LAK on r²SCAN geometries run on amorphous mixed oxide of indium, gallium and zinc in the atomic proportions 1:2:1, O atom (bonded to 1 In and 2 Ga; 3.74 Å from the defect) at an O vacancy (charge +2; the missing O was bonded to 1 In and 2 Ga; nearest metals Ga at 2.0 Å, In at 2.4 Å, Ga at 2.6 Å, Zn at 2.6 Å and In at 3.2 Å) (remark: such values missed their lab check; a learned potential made the glass; includes a lasting rearrangement of the glass) finished: NQCC C_Q for ¹⁷O = 5.60 MHz
r²SCAN with semicore states run on amorphous mixed oxide of indium, gallium and zinc in the atomic proportions 3:1:2, O atom (bonded to 3 In and 1 Zn at 2.02 to 2.26 Å) (the 3rd highest in coupling of 3 such), quenched structure 4, no defects (remark: such values missed their lab check; a learned potential made the glass) finished: NQCC C_Q for ¹⁷O = -2.10 MHz